When Nb₂MnCoSi₂ in Pmc2₁ is calculated with DFT-r2SCAN, the K_0 is 194 GPa.